We ran r²SCAN+rVV10 on the band of the O-H stretch of hydrogen-bonded OH bonded to Ga (2 modes per cell) on hydroxylated β-Ga₂O₃(010) bearing 5.8 terminal OH and 5.8 μ-OH per nm² (1.4 nm² cell) (remark: noisy force constants) and found that its Cartesian force constant of the bonded pair projected onto the bond axis is 43.8 eV/Å².
We ran r²SCAN+rVV10 on the band of the In-F stretch of F bonded to In (one mode per cell) on fluorinated bixbyite In2O3(111), with 10.1 F per nm² (1.8 nm² cell) (remark: one of several forms of this termination; noisy force constants) and found that its Cartesian force constant of the bonded pair projected onto the bond axis is 18.0 eV/Å².
When the band of the O-H stretch of hydrogen-bonded OH2 bonded to Al (the highest in wavenumber of 6 such; one mode per cell) on AlN(0001) with OH and H₂O coadsorbed in a 3:1 ratio and occupying all top-layer Al sites (1.0 nm² cell) is calculated with r²SCAN+rVV10 (remark: the slab has an unscreened polarization field; noisy force constants), the Cartesian force constant of the bonded pair projected onto the bond axis is 37.7 eV/Å².
We ran r²SCAN+rVV10 on the band of the O-H stretch of hydrogen-bonded OH bonded to Si (the 2nd highest in wavenumber of 3 such; one mode per cell) at the reacting site after the step O-H* + SiMe3(NMe2) → O-SiMe2(NMe2)* + CH4 on amorphous SiO2 with 4.1 OH per nm² (1.5 nm² cell) (remark: one small patch, and a learned potential made the glass; noisy force constants; the product may have lower forms) and found that its Cartesian force constant of the bonded pair projected onto the bond axis is 39.3 eV/Å².